First-principles data

When tetragonal Ta-W compound TaW$_7$ in P4/mmm is calculated with r²SCAN, the plasma energy ħω_p is 6.21 eV, the √⟨v_F²⟩ is 8.81 ×10⁵ m/s, the ρ$_{0λ}$ product is 12.7 ×10⁻¹⁶ Ω m², the smallest principal plasma frequency is 6.17 eV, the largest principal value of ω$_p$ is 6.23 eV and the electrical resistivity times electron mean free path (ρ·λ) for transport along the best axis is 12.5 ×10⁻¹⁶ Ω m².
We ran r²SCAN on triclinic Cs$_4$(HSeO$_4$)(HSO$_4$)$_3$ in P1 and found that its number of 5p electrons per cesium atom in filled states is 6.0, its band center ε_5p − E$_{VBM}$ of occupied Cs states is -5.53 eV, its number of 1s electrons per hydrogen atom in filled states is 0.4, its band center ε_1s − E$_{VBM}$ of occupied H states is -7.98 eV, its number of 4p electrons per selenium atom in filled states is 1.5 and its band center ε_4p − E$_{VBM}$ of occupied Se states is -5.35 eV.